First-principles data

PBEsol+D3(BJ) run on BiSbSeTe2 (C2/m, no. 12), C2/m site ordering, fraction of unlike pairs = 67% finished: atomic volume = 29 Å³ per atom
GFN1-xTB (tight binding) run on ordered In0.75Ga0.25N (P3m1, no. 156), under biaxial strain of +1.5% in the (0001) plane finished: atomic volume = 16 Å³ per atom